Computed values

With DFT (PBEsol), we obtain for AlGaAsSb (space group R3m, rhombohedral) (+2.4% biaxial strain in the (0001) plane, other dimensions held) (remark: without LO-TO splitting) a highest zone-center phonon frequency of 337 cm-1. Calculations on SnGe2SiO8 (space group Pm, monoclinic) with MACE-MPA-0 (machine-learned potential) (remark: without LO-TO splitting) yield a highest zone-center phonon frequency of 821 cm-1. Calculations on PbLi2PSb (space group P4mm, tetragonal) with PET-MAD-S 1.6 (machine-learned potential) (remark: without LO-TO splitting) yield a highest zone-center phonon frequency of 404 cm-1. Calculations on a free-standing 2D crystal of NiPS3 with DFT (LDA) (remark: doubtful; without LO-TO splitting) yield a highest zone-center phonon frequency of 539 cm-1. Calculations on wurtzite MgTe (-1% biaxial strain in the (11-20) plane) with DFT (PBEsol) (remark: without LO-TO splitting) yield a highest zone-center phonon frequency of 263 cm-1. Calculations on Cs4SeS4 (space group P-43m, cubic) with PBEsol+D3(BJ) (remark: without LO-TO splitting) yield a highest zone-center phonon frequency of 288 cm-1. Calculations on CsCl-type ZnAu (-1.2% biaxial strain in the (001) plane) with DFT (PBEsol) (remark: without LO-TO splitting) yield a highest zone-center phonon frequency of 150 cm-1. With DFT (PBEsol), we obtain for Al2Cu (space group P-3m1) (+0.5% uniaxial strain along [1-100]) (remark: without LO-TO splitting) a highest zone-center phonon frequency of 347 cm-1. With MACE-MPA-0 (machine-learned potential), we obtain for PbMnBaAs (space group Imm2, orthorhombic) (remark: without LO-TO splitting) a highest zone-center phonon frequency of 189 cm-1. Calculations on ScSi2TaO8 (space group I-4m2) with DFT (PBEsol) (remark: without LO-TO splitting) yield a highest zone-center phonon frequency of 1031 cm-1. Calculations on KLaZr2O6 (space group P4/mmm) with MACE-MPA-0 (machine-learned potential) (remark: without LO-TO splitting) yield a highest zone-center phonon frequency of 761 cm-1. Calculations on YIrC2 (space group Amm2) with PET-OMat-S (machine-learned potential) (remark: without LO-TO splitting) yield a highest zone-center phonon frequency of 1303 cm-1.